Calculations on tetragonal HfMn2Ge2 (hafnium manganese germanide) (space group #139) with r2SCAN yield an unsigned on-site spin magnetic moment (Mn, w/ SOC) of 2.62 Bohr magnetons and a net spin moment with SOC of 4.94 μB per formula unit.